Crystal  Space group  Theory  Remark  Net moment [μB/atom]
rhombohedral Tl7Pb15Bi5O  R3m, no. 160  r2SCAN+rVV10  -  0.00
trigonal CoGaS3  P321, no. 150  r2SCAN+rVV10  -  0.00
Mn6B5C  Amm2  DFT (r2SCAN)  -  1.14
monoclinic Sr3Ta2O8  C2/c, no. 15  hybrid DFT (HSE06)  -  0.00
cubic perovskite thallium manganese fluoride  -  r2SCAN+U  -  0.00
cubic ZrTiC  F-43m, no. 216  DFT (r2SCAN)  -  0.00
Mg4Zn2As2Te3  I-4m2  r2SCAN+rVV10  -  0.00
monoclinic PdTi4Te8  C2/m, no. 12  DFT (r2SCAN)  -  0.00
orthorhombic BaSr3(O2)4  Cmmm, no. 65  r2SCAN+rVV10  -  0.00
monoclinic LaTiF7  P21, no. 4  DFT (r2SCAN)  -  0.00
rocksalt silver fluoride  -  DFT (r2SCAN)  -  0.00
cubic VNi20Al2B6  Fm-3m, no. 225  DFT (r2SCAN)  -  0.00
PbBi5O7(NO3)4F  P1  optB86b-vdW  -  0.00
Zr3Al  P63/mmc  DFT (r2SCAN)  -  0.00
NaBa4Lu3H6O6  R-3  DFT (r2SCAN)  -  0.00
ZnScInSnO6  R3  DFT (r2SCAN)  -  0.00
tetragonal Cu4Mg8Al3GeSe16  P-42m, no. 111  r2SCANh  -  0.00
Zn3Mo2O9  P21/m  hybrid DFT (HSE06)  -  0.00
Zr13Nb3N16  P-6m2  DFT (r2SCAN)  -  0.00
orthorhombic potassium ferrate  Pnma, no. 62  r2SCAN+U  the magnetic order is undecided  0.00
orthorhombic Nb2N3  Pnma, no. 62  DFT (r2SCAN)  -  0.00
monoclinic SrNdAlGeO6  P21/m, no. 11  DFT (r2SCAN)  4f moments left out  0.00
monoclinic Rb3GdSc2O6  C2/m, no. 12  DFT (r2SCAN)  the magnetic order is undecided  0.58
Na2Pt8P  Amm2  DFT (r2SCAN)  -  0.00